| Compound | Space group | Functional | Remark | Result |
|---|---|---|---|---|
| Ir9FeTa2 | No. 123 | r2SCAN | - | electric field gradient V_zz at Ta -1.34 ×10²¹ V/m²; Ta quadrupolar asymmetry parameter η_Q 0.00; magnitude of C_Q(Ta) 102 MHz; position of the highest-frequency peak in the tantalum NQR spectrum 21.9 MHz; electric field gradient V_zz at Fe 0.66 ×10²¹ V/m²; Fe quadrupolar asymmetry parameter η_Q 0.00 |
| ordered MgHf0.5Zr1.5N3 | No. 12 | r2SCAN | - | Bader volume averaged over Mg sites 4.8 Å3; Bader volume averaged over Hf sites 10.8 Å3; Bader volume averaged over Zr sites 11.0 Å3; Bader volume averaged over N sites 14.1 Å3 |
| NiCo2Ti2 | No. 63 | r2SCAN | - | titanium 3d density of states at the Fermi energy per eV per titanium atom 0.61; cobalt 3d density of states at the Fermi energy per eV per cobalt atom 0.36; nickel 3d density of states at the Fermi energy per eV per nickel atom 0.39 |
| Rb2TiHF7 | P21/m | r²SCAN with spin–orbit coupling | - | r2SCAN E_g w/ SOC 5.55 eV |
| Rh6SrSiP3 | No. 187 | r2SCAN | metallic, and in good metals electrons carry most of the heat | B/G 2.89; longitudinal wave velocity 5.89 km s⁻¹; transverse sound velocity 2.87 km s⁻¹; mean acoustic wave velocity 3.22 km s⁻¹; Debye temp. 393 K; minimum lattice thermal conductivity 1.1 W/mK |
| Ag2ReBr6 | R-3 | r²SCAN+rVV10 shifted to the HSE06 gap | - | ordinary refractive index at 589 nm 2.56; refractive index along the c axis at 589 nm 2.35 |
| YLi2NaCl6 | No. 146 | r2SCAN | - | effective mass of electrons in the (001) plane 3.7 mₑ; effective electron mass in the c direction 18 mₑ |
| Ba8Sb5I | No. 82 | r²SCAN+rVV10 | - | iodine 5p occupation number per atom 5.7; occupied I 5p band center relative to the valence band maximum -4.35 eV |
| Sn2La6CO | No. 225 | r2SCAN | metallic, and in good metals electrons carry most of the heat | B/G 1.73; longitudinal wave velocity 4.29 km s⁻¹; transverse sound velocity 2.45 km s⁻¹; mean acoustic wave velocity 2.72 km s⁻¹; Debye temp. 269 K; minimum lattice thermal conductivity 0.57 W/mK |
| Tc3Te4Cl | P-1 | r²SCAN+rVV10 | - | chlorine 3p occupation number per atom 5.5; occupied Cl 3p band center relative to the valence band maximum -3.20 eV |
| Pu2LiBr6 | No. 162 | r²SCAN+rVV10 | - | N(E_F) including spin-orbit coupling 0.90 per eV per atom |
| Al2MgSe4 | No. 166 | r²SCAN+rVV10 | - | shear modulus 20.2 GPa; elastic modulus 51.1 GPa; Poisson's ratio σ 0.27; crystallographic density D_x 3.90 g cm⁻³; K 33.5 GPa; universal anisotropic index 1.6 |